First-principles data

According to r2SCAN+SOC, Mg5In (R32) has a DOS near E$_F$ (about ±0.2 eV) of 0.405 states/eV per atom.